First-principles data

* ScHfTi2Sb2 [I4mm], Ta at the Ti position, on 1 of 10 sublattice sites: HISS density of electronic states g(E) within roughly 0.4 eV on either side of the Fermi level 0.533 states/eV per atom
* CrAu3 [I4/mmm], neutral Au vacancy (site 2 of 3), 32-atom cell: DFT-PBEsol average outward breathing displacement of the defect's nearest neighbours -0.043 angstrom, largest atomic shift in the host crystal 0.093 angstrom